{"formula": "orthorhombic ordered MgHf0.5Zr0.5RhGa", "sg": "Fmm2", "xc": "WC", "remark": "doubtful: it includes the strain energy of another functional's geometry", "ΔE relative to the P-4m2 ordered structure (100% unlike pairs) [meV/atom]": 29.33}
{"formula": "tetragonal Mn2IrCo2CuAl2", "sg": "P-4m2", "case": "P-4m2-ordered, unlike-pair fraction 67%", "xc": "vdW-DF2", "remark": "doubtful: it includes the strain energy of another functional's geometry", "ΔE relative to the P-4m2 ordered structure (100% unlike pairs) [meV/atom]": 0.876}
{"formula": "orthorhombic Ti2FeIr2CuGa2", "sg": "I222", "xc": "optPBE-vdW", "remark": "doubtful: it includes the strain energy of another functional's geometry", "ΔE relative to the P-4m2 ordered structure (100% unlike pairs) [meV/atom]": 12.43}
{"formula": "Mn2IrRh2PtAl2", "sg": "I-4", "xc": "HSEsol", "remark": "doubtful: it includes the strain energy of another functional's geometry", "ΔE relative to the P-4m2 ordered structure (100% unlike pairs) [meV/atom]": 12.50}
{"formula": "tetragonal ordered Zr0.5Ti0.5PdSi", "sg": "I-4", "xc": "r2SCAN+rVV10", "remark": "doubtful: it includes the strain energy of another functional's geometry", "ΔE relative to the P-4m2 ordered structure (100% unlike pairs) [meV/atom]": 509.4}
{"formula": "tetragonal Zr2MnIr2CuAl2", "sg": "P-4m2", "case": "P-4m2-ordered, unlike-pair fraction 33%", "xc": "PET-OMat-S (machine-learned potential)", "ΔE relative to the P-4m2 ordered structure (100% unlike pairs) [meV/atom]": 79.72}
{"formula": "tetragonal TiMnFe2Ir2Al2", "sg": "P-4m2", "case": "P-4m2-ordered, unlike-pair fraction 67%", "xc": "PET-OMat-S (machine-learned potential)", "ΔE relative to the P-4m2 ordered structure (100% unlike pairs) [meV/atom]": 53.83}